Computed values

1. CoCp(CO)2 adsorbed on Si-terminated CoSi2(111) precovered with 5.4 CH3 per nm², cell cross-section 1.49 nm^2: rev-vdW-DF2 (remark: the surface itself rearranges) shortest Co–Si bond length between adsorbate and surface 2.42 Å, shortest bond from adsorbate Co to surface Co 2.59 Å, shortest C–Si bond length between adsorbate and surface 1.96 Å, shortest C–Co bond length between adsorbate and surface 1.84 Å, shortest O–Si bond length between adsorbate and surface 1.86 Å, r_max(Co–C), adsorbate-internal bonds 2.29 Å